Computed values

Crystal  Symmetry  Case  Theory  Remark  Initial-state contribution to the As 3d XPS binding-energy shift from the pristine crystal, averaged over 4 atoms 2.7 Å from the defect centre [eV]
zinc-blende GaAs  F-43m  Ca on Ga's site, charge -1  r2SCAN meta-GGA  such values missed their lab check; one k-point can split like atoms by about 0.3 eV  -0.97